First-principles data

r²SCAN+rVV10 run on unsupported 10-cation-layer (110) film of zinc-blende ZnO (space group F-43m), indices based on a 4.5 × 4.5 × 4.5 Å unit cell, 2×2 supercell, coverage of 3 HF per 58 Å² on each side (remark: not checked against measurements) finished: vertical distance from cation layer 1 to cation layer 2, counted from the surface and averaged over the upper and lower faces = 1.753 angstrom, vertical distance from cation layer 2 to cation layer 3, counted from the surface and averaged over the upper and lower faces = 1.552 angstrom, vertical distance from cation layer 3 to cation layer 4, counted from the surface and averaged over the upper and lower faces = 1.629 angstrom, vertical distance from cation layer 4 to cation layer 5, counted from the surface and averaged over the upper and lower faces = 1.593 angstrom, vertical distance from cation layer 5 to cation layer 6, counted from the surface and averaged over the upper and lower faces = 1.618 angstrom
r²SCAN+rVV10 run on a free-standing (001) film of 6 cation layers cut from antipolar orthorhombic (Pbca) Hf0.5Zr0.5O2, indexed on a 10.0 × 5.2 × 5.1 Å cell, Hf and Zr in alternate planes, with 2 × (O replaced by 2 F) on each face per 53 Å² cell (remark: not checked against measurements) finished: vertical distance from cation layer 1 to cation layer 2, counted from the surface and averaged over the upper and lower faces = 2.465 angstrom, vertical distance from cation layer 2 to cation layer 3, counted from the surface and averaged over the upper and lower faces = 2.527 angstrom, vertical distance from cation layer 3 to cation layer 4, counted from the surface and averaged over the upper and lower faces = 2.523 angstrom